Calculated properties

[SevenNet-l3i5 (machine-learned potential)] TaNbWVS8 (Pmm2) (remark: doubtful: it includes the strain energy of another functional's geometry): energy of mixing from Ta2WVS8 and Nb2WVS8 in the Pmm2 structure = -5.506 meV/atom